According to GGA-PBEsol, In2Al2P3As in #160 (remark: doubtful) has a static relative permittivity of 13.